Computed values

With r²SCAN, we obtain for Pd2Si deposited on GaAs(110) an interface energy E_int of 1.03 J/m².

With r2SCAN+rVV10, we obtain for face-centered cubic Al(100)/orthorhombic TaVO5(100) (remark: this method failed a lab check: work of separation) an interfacial work of separation of 0.766 J/m².

With r2SCAN with HSE06 band edges, we obtain for MoN deposited on InP(110) (remark: this method failed a lab check: a barrier's change between two contacts on one III–V crystal; this method failed a lab check: a barrier's change between two nitrides or other such compounds on Si or Ge) an electron barrier height of 0.340 eV and a hole barrier height of 0.996 eV.

With HSE06+SOC, we obtain for the junction between GaSb and AlGaSb (93.75% Al) (substrate: InAs0.75Sb0.25(001)) a conduction band offset (Al0.9375Ga0.0625Sb relative to GaSb) of 0.553 eV, a valence band offset (GaSb relative to Al0.9375Ga0.0625Sb) of 0.483 eV, a theoretical energy gap of GaSb of 0.401 eV and a theoretical energy gap of Al0.9375Ga0.0625Sb of 1.44 eV.

With r2SCAN+rVV10, we obtain for 3C-Ag(110)/tetragonal Ga2AsP(100) [zincblende (110)] a shortest interatomic distance across the interface of 2.46 angstrom and a dipole-induced potential shift at the interface of -0.514 eV.

With r2SCAN+rVV10 with HSE06 band edges, we obtain for a face-centered cubic Au(110)/orthorhombic Ag2O3(010) Schottky contact (remark: this method failed a lab check: a barrier's change between two metals on one substrate) an electron barrier height of 0.540 eV and a hole barrier height of 1.16 eV.

Calculations on cubic TiN(100)/sulvanite-type Cu3TaTe4(100) with r2SCAN+rVV10 (remark: this method failed a lab check: work of separation) yield an interfacial work of separation of 0.958 J/m².

With r2SCAN+rVV10, we obtain for R-3m Ba2NF(01-12) on P2/c GdTaO4(010), fit 2 an interfacial work of separation of 0.405 J/m², a shortest interatomic distance across the interface of 2.83 angstrom and a dipole-induced potential shift at the interface of -1.63 eV.